Simulation summary

At the rev-vdW-DF2 level, ScAlN2 (R-3m) shows a harmonic mean of the directional hole effective masses of 0.482 m_e. According to DFT-r2SCAN, Ba3SnTi2O9 (P4/mmm) (pressure: 15 GPa) (remark: doubtful) has a harmonic mean of the directional hole effective masses of 1.339 m_e. According to PBE+D3(BJ), Al2PAs (R3m) has a harmonic mean of the directional hole effective masses of 0.291 m_e. According to DFT-r2SCAN, a sheet of GaTe has a harmonic mean of the directional hole effective masses of 1.908 m_e. According to rev-vdW-DF2, WMo3Se2Te6 (P-6m2) has a harmonic mean of the directional hole effective masses of 1.470 m_e, a polycrystalline shear modulus in the Voigt-Reuss-Hill approximation of 32.08 GPa, a Hill-averaged Young's modulus of 76.76 GPa, a C11 of 139.3 GPa and a C12 of 31.22 GPa. According to r²SCAN+SOC, AlSb (F-43m) (ε_biax = +1% in the (111) plane) has a harmonic mean of the directional hole effective masses of 0.185 m_e, a ΔE vs. the undeformed cell of 2.209 meV atom⁻¹ and an average in-plane stress (tensile positive) of 1.200 GPa. As measured, unstrained AlSb (F-43m) has a hole mass of 0.4 m_e. At the rev-vdW-DF2 level, AlB3N4 (Pmm2) (remark: doubtful) shows a harmonic mean of the directional hole effective masses of 1.138 m_e. According to DFT-PBE, Y2InN3 (P-3m1) (remark: doubtful) has a harmonic mean of the directional hole effective masses of 0.563 m_e. At the DFT-PBEsol level, GeSi13 (Cm) (ε_biax = -1.5% in the (001) plane) (remark: doubtful: the gap is so narrow that the bands may be inverted) shows a harmonic mean of the directional hole effective masses of 0.212 m_e. At the DFT-PBEsol level, ScInN2 (C2/m) (+3% biaxial strain in the (001) plane) shows a harmonic mean of the directional hole effective masses of 0.578 m_e, a ΔE vs. the undeformed cell of 20.33 meV atom⁻¹ and an average in-plane stress (tensile positive) of 8.610 GPa. According to GLLB-SC, WMo3S8 (Pmm2) has a harmonic mean of the directional hole effective masses of 0.823 m_e. At the DFT-r2SCAN level, Ge3Si3N8 (Cc) (at 10 GPa) (remark: doubtful) shows a harmonic mean of the directional hole effective masses of 1.368 m_e. At the RPBE level, InGaO3 (R32) (remark: doubtful) shows a harmonic mean of the directional hole effective masses of 2.289 m_e. According to mBJ, InBAl2N4 (Pm) has a harmonic mean of the directional hole effective masses of 0.824 m_e. According to DFT-PBE, an ultrathin sheet of Sn3Se5S has a harmonic mean of the directional hole effective masses of 0.409 m_e. According to vdW-DF-cx, Mg2SnSiN4 (I-4) (under biaxial strain of -3% in the (001) plane, other dimensions fixed) has a harmonic mean of the directional hole effective masses of 1.116 m_e. At the PBE+D3(BJ) level, Ga4Se3S (P3m1) (+3.6% [11-20]/[0001] shear strain) shows a harmonic mean of the directional hole effective masses of 0.254 m_e, a ΔE vs. the undeformed cell of 1.013 meV atom⁻¹ and a shear stress component of 0.378 GPa. At the DFT-r2SCAN level, TiSiN2O (Cc) (pressure: 4 GPa) shows a harmonic mean of the directional hole effective masses of 2.497 m_e. According to DFT-PBEsol, W3MoO12 (I4mm) (remark: doubtful) has a harmonic mean of the directional hole effective masses of 1.645 m_e. At the WC level, ZrO2 (Pca2_1) (ε_biax = -2% in the (001) plane) (remark: doubtful) shows a harmonic mean of the directional hole effective masses of 2.328 m_e. According to DFT-PBEsol, Li5AgO2S (P4/mmm) (-0.75% uniaxial strain along [100]) has a harmonic mean of the directional hole effective masses of 1.118 m_e, a ΔE vs. the undeformed cell of 0.290 meV atom⁻¹ and a uniaxial stress (tension positive) of -0.702 GPa. At the DFT-r2SCAN level, Sr3Hf2TiO9 (P4/mmm) (remark: doubtful) shows a harmonic mean of the directional hole effective masses of 1.274 m_e. At the AM05 level, Rb12IClBr10 (C2/m) (at 1.5 GPa) (remark: doubtful) shows a harmonic mean of the directional hole effective masses of 1.181 m_e. According to DFT (LDA), cubic perovskite CaSnO3 (Pm-3m) (remark: doubtful) has a harmonic mean of the directional hole effective masses of 0.989 m_e.